First-principles data

At the r²SCAN+D3(BJ)-ATM level, Cd5Cu3 (I4mm) shows a cell volume per atom of 16.9 Å3/atom. At the rVV10 level, Ga4Al4Se7S (P3m1) (at 1.5 GPa) shows a cell volume per atom of 24.2 Å3/atom.